First-principles data

HSE06@PBE run on rhombohedral BiNaTe2(11-20) slab (R-3m), 6.8 Å thick film finished: ionization potential (IP) = 4.87 eV
PBE run on orthorhombic Ta2O5 (ditantalum pentoxide) (Pmmn), (0 1 0) facet, 19.5 Å thick film finished: ionization potential (IP) = 5.57 eV
PBE+D3(BJ) run on orthorhombic AlGa2N3(0 1 0) slab (Imm2), 4.7 Å thick film finished: ionization potential (IP) = 5.36 eV
SCAN run on orthorhombic Al2Ga3P4As(1 0 0) slab (Imm2), 7.9 Å thick film finished: ionization potential (IP) = 5.72 eV
PBEsol run on orthorhombic BaZnF4 (barium zinc fluoride) (Cmc21), (1 1 0) facet, 8.0 Å thick film finished: ionization potential (IP) = 6.18 eV
r2SCAN+rVV10 run on tetragonal SnF4 (stannic fluoride) (I4/mmm), sheet, 4-layer stack finished: ionization potential (IP) = 11.33 eV
PBE+D3(BJ) run on α-quartz silicon(IV) oxide(0001) slab (P3221), 5.5 Å thick film finished: ionization potential (IP) = 8.32 eV [measured: SiO2 (amorphous): ionisation energy = 9.4 eV]
LDA run on alpha′-digallium trisulfide(0 1 0) slab (Cc), 9.6 Å thick film finished: ionization potential (IP) = 6.15 eV